Calculated properties

Compound & Space group & Case & Theory & Vacuum work function [eV] \\
\hline
Mn$_{6}$Rh$_{5}$Pd(010) surface & Cmmm & slab thickness = 19.1 Å & DFT (PBEsol) & 4.6 \\